Calculations on the (001) Ag5Pd2 surface (space group C2/c, monoclinic) (t_film = 3.7 Å) with DFT (r2SCAN) yield an average nearest-neighbour interatomic distance of 2.711 Å, a distance between the top and bottom atomic planes of the slab of 3.091 Å and a minimum distance between any two atoms of 2.662 Å.
With BEEF-vdW, we obtain for a (10-10) film of MgNi2In (about 11 Å thick (on the ordered crystal's own axes)) a density of states within about 0.2 eV of the Fermi energy of 0.686 states/eV per atom.
With PET-OMat-S (machine-learned potential), we obtain for Mg substituting for Si in Ti3C2Si (space group P63/mmc) (1 in 8) a ΔE_sub of 1.56 eV.
Calculations on the (010) As6LaY5 surface (space group C2/m, monoclinic) (t_film = 12.3 Å) with r2SCAN+SOC yield a vacuum work function of 3.85 eV.
Calculations on a tungsten atom occupying an aluminum lattice site (11-fold site) in Al3Pt2 (space group P-3m1, trigonal) (1 in every 27 substituted) with DFT (r2SCAN) yield a density of states within about 0.4 eV of the Fermi energy of 0.216 states/eV per atom.
Calculations on the (10-10) N2OTi6 surface (space group P-31m, trigonal) (t_film = 8.9 Å) with DFT (PBEsol) yield a vacuum work function of 3.19 eV.
With r2SCAN+SOC, we obtain for RuPtNiAl3 (space group P4mm) a density of states within about 0.4 eV of the Fermi energy of 0.291 states/eV per atom.
With DFT (PBEsol), we obtain for the (110) BiGaHf2Pt2 surface (space group I-42d, tetragonal) (t_film = 4.5 Å) a calculated Eg of 0.00 eV.